Crystal, Space group, System, Theory, Remark, Result, expt.
BP, -, "silicon on the boron site (Si_B) in a sheet, 1 in 16", PBE, doubtful, net spin magnetization integrated over the cell 1 Bohr magnetons, -
monoclinic Ge3N8Si2Sn, #6, "boron on the germanium site (B_Ge) (site 1 of 3), 1 in 6", LDA, -, calculated largest energy gap near the Fermi level 2.432 eV; calculated gap between the highest occupied and lowest unoccupied levels 0.000 eV, -
rhombohedral C2NbTa, #166, "neutral niobium vacancy defect (Vac_Nb), 28-atom cell, from the pure elements", PET-MAD-S 1.6 (machine-learned potential), -, formation enthalpy 3.95 eV, -
orthorhombic Ca3OSi, #74, "neutral calcium vacancy defect (Vac_Ca) (11-fold site), 30-atom cell, from the pure elements", PBE, doubtful: it includes the strain energy of another functional's geometry, formation enthalpy 1.93 eV, -
CrCl3, P3212, "sheet, 1 layer", rev-vdW-DF2, -, maximum local spin moment 2.843 Bohr magnetons, -
tetragonal AuNa2, #140, "(101) face, 6.5 Å film", r2SCAN+SOC, -, DOS within ~0.2 eV of EF 0.293 states/eV per atom, -
tetragonal Au2Ti, #139, "(001) face, 12.7 Å film", WC, -, DOS within ~0.2 eV of EF 1.030 states/eV per atom; electron spin polarization in an energy window around EF 14.85 %; maximum local spin moment 0.363 Bohr magnetons, -
β-N4Si3, -, "(0001) face, 7.3 Å film", SCAN, doubtful: it includes the strain energy of another functional's geometry, surface energy γ 3.06 J m⁻², N4Si3 (phase not stated): mean surface energy 1.8 J/m² (clean powder surface)